DFT results

Compound, Space group, System, Theory, Remark, Result
ruthenium aluminide, Pm-3m, "free-standing [111] nanowire (d = 0.96 nm), 28 atoms per repeat, as Al14Ru14", r2SCAN, -, proportion of bulk bonds up to 3.1 Å long missing from the unrelaxed as-cut structure 27 %; ratio of undercoordinated to total atoms Nuc/N_tot for the ideal bulk truncation 71 %
aqueous-phase [RuF3(H2O)3]−, -, "octahedral, singlet", B3LYP-D4/C-PCM with 12 explicit outer waters, -, mean length of the Ru–F bonds 2.134 Å; mean ruthenium–oxygen distance for inner-sphere water ligands 2.161 Å; H-bond count with outer waters (solute as donor) 6; number of solute–outer water hydrogen bonds with the solute as acceptor 9
amorphous oxide with a metal composition of In:Ga:Zn = 1:3:2, -, "O atom (neighbours Ga at 1.75 Å (which has 3 O), Ga at 1.86 Å (4 O); 2.83 Å from the defect) at an O vacancy holding one H (charge +1; as H on metal; the missing O was bonded to 2 Ga and 1 Zn; nearest metals Ga at 1.9 Å, Zn at 1.9 Å, Ga at 2.4 Å, Ga at 3.7 Å and Zn at 3.9 Å)", r2SCAN, "not checked against measurements; a learned potential made the glass; without the cell's charged background, about 0.2 eV higher per unit of positive charge; with the core hole its sign may differ", "O 1s binding energy shift in the initial-state approximation, relative to the O mean in the pristine film 0.17 eV; O 1s BE shift (initial state only, same atom, defective minus pristine) 0.97 eV"
gaseous SiF2(NEt2), -, name: (diethylamido)difluorosilicon, ωB97M-V//ωB97X-D3(BJ), not checked against measurements, IP_vert 7.99 eV; adiabatic IP 6.83 eV; vertical electron affinity 0.94 eV; adiabatic electron affinity 1.91 eV; first VDE of the corresponding monoanion 2.74 eV
tetragonal (P42/nmc) ZrO2 with Cd on 3.12% of the cation sites and compensating vacancies on 1.56% of the O sites, -, "stress-free, one quasi-random Zr31CdO63 cell", LDA, not checked against measurements, mean optical dielectric constant 5.56
polar Pca2₁ phase of HfO2 with 3.12 cat.% Ba and compensating vacancies on 1.56% of O sites, -, "(111) film at +1% biaxial strain, one quasi-random Hf31BaO63 cell, uniform polarization reversal through the tetragonal structure", r2SCAN+rVV10, the tetragonal structure is distorted, average anion displacement relative to the cations 0.513 Å; average effective charge carried by an anion during switching -1.95 e
isolated neutral Ar–Rh atom pair, -, "lowest electronic state found, relative to the separate atoms", scalar-relativistic r2SCAN, not checked against measurements, interatomic potential at 0.6 Å 839.5 eV; interatomic potential at 0.7 Å 507.1 eV; interatomic potential at 0.8 Å 301.6 eV; interatomic potential at 0.9 Å 181.0 eV; interatomic potential at 1 Å 112.0 eV; interatomic potential at 1.1 Å 71.54 eV
InGaZnO4 in the amorphous phase, -, "O atom (bonded to 3 In and 1 Ga; 2.67 Å from the defect) at an O vacancy (charge +2; the missing O was bonded to 3 In and 1 Ga; nearest metals Ga at 2.1 Å, In at 2.3 Å, In at 2.4 Å, In at 2.5 Å and Zn at 3.1 Å)", r2SCAN, "not checked against measurements; a learned potential made the glass; includes a lasting rearrangement of the glass; without the cell's charged background, about 0.2 eV higher per unit of positive charge; with the core hole its sign may differ", "O 1s binding energy shift in the initial-state approximation, relative to the O mean in the pristine film 0.83 eV; O 1s BE shift (initial state only, same atom, defective minus pristine) 0.46 eV"
single Sb atom on free-standing monolayer 1H-WSe2 with one Se of the top layer substituted by O, -, -, RPBE on r2SCAN+rVV10 geometries, the same calculation in r2SCAN+rVV10 missed its lab check, "binding strength at the deepest site, measured from the isolated atom (positive if bound) -0.12 eV; saddle-point energy for passing through, measured from the free-atom limit 5.62 eV; ΔE_min (ref. adatom on pristine sheet) 0.04 eV; energy change from an adatom on the pristine sheet to the transition state for crossing the sheet 5.54 eV"
rutile GeO2, P42/mnm, "vacancy of Ge, charge -3, spin 1/2, about C1 symmetry, nucleus: O with 2 Ge at 1.77 to 1.78 Å, 2.79 Å from the atom with the most spin", DD-PBE0 on HSE06 geometries, -, ¹⁷O isotropic hyperfine coupling constant -7.84 MHz; anisotropic part b of the ¹⁷O hyperfine interaction (A∥ = a_iso + 2b) -3.42 MHz; atomic spin population (Voronoi partitioning) 0.018 electrons
reaction [Cu(H2O)6]²⁺ + NH2OH ⇌ [Cu(NH2OH)(H2O)5]²⁺ + H2O in aqueous solution, -, "ligand, in any protonation state: hydroxylamine", PBE0-D3(BJ)/SMD//B3LYP-D4 with 12 explicit outer waters, the same calculation in ωB97M-V/SMD missed its lab check; the method's mean absolute error on like measurements is 2.2 log units, log stability constant (log₁₀ K) at 25 °C 6.2
germanium, P6_3/mmc, "substitutional Tl on the Ge site at the I3 (T2) (0001) stacking fault, charge -1", r2SCAN (VASP), -, QTAIM charge of Tl in the site adjacent to the fault plane 0.0 e; d_min(Tl–Ge) at the site closest to the fault plane 2.581 Å; off-site shift Δr(Tl) at the site closest to the fault 0.02 Å; Bader charge on Tl in the bulk-like region far from the fault 0.0 e; shortest Tl–Ge bond length far from the fault 2.586 Å; off-center displacement of Tl far from the fault 0.02 Å
copper, -, "diffusion of the W_Cu-v_Cu complex, path: the lowest for long-range travel", PBEsol, a rival form or path lies close; this method missed its lab check, "minimum eigenvalue of ΔPij = Pij(saddle) − ⟨Pij(ground state)⟩, averaged over orientations, P being the elastic dipole tensor (positive for expansion) -6.8 eV; intermediate principal value of the saddle-point elastic dipole tensor relative to the orientation-averaged ground state (positive = expansive) -1.4 eV; largest principal value of the saddle-point elastic dipole tensor relative to the orientationally averaged ground-state dipole tensor (positive for lattice expansion) 4.7 eV"
the reaction SiH3N(CH3)2* → N(CH3)2* + SiH3* on Si-terminated Mo5Si3(110), -, -, optB88-vdW//rev-vdW-DF2, the same calculation in rev-vdW-DF2 missed its lab check; further bonds break past the saddle, activation energy from the adsorbed reactant 0.49 eV; transition-state energy relative to the gas-phase reactant -0.92 eV
pristine α-Al2O3(0001), -, "Cl atom (in CH3Cl2Si; bonded to Si, and to Al of the surface) of reacted SiMeCl3 (split into CH3Cl2Si (on Al and O) and Cl (on Al)), coverage 0.73 per nm²", HSE06 ΔSCF on r2SCAN+rVV10 geometries, "its lab check passed, but had no case like this; other products may be lower", "Cl 2p3/2 core-level binding energy (CLBE, from the surface's pre-adsorption vacuum level, aligned to one measured peak) 205.59 eV"
amorphous Ta2O5 film surface with an areal OH density of 4.7/nm², -, "reaction O-H* + MoO2Cl2 → O-MoOCl2(OH)* at a full inhibitor layer of acetic acid (bound by AcOH + OH* → C2H3O2* + H2O; 3.9 per nm²), less one molecule per cell,, 1.27 nm² cell, gas at 10 Pa", transition-state theory on HSE06-D3(BJ)//r2SCAN+rVV10, "not checked against measurements; from a constrained structure, not a true saddle; one patch of a glass that a learned potential made; other bonds change too; the product can fall back, so it assumes a further step that takes 1 s; the slab has a lower form; with estimated vibrations", "log10 of net reaction events per site per second at 250 °C, disregarding competing reactions -6.8; log10 of net reaction events per site per second at 400 °C, disregarding competing reactions -5.7; log10 of net reaction events per site per second at 550 °C, disregarding competing reactions -7.0"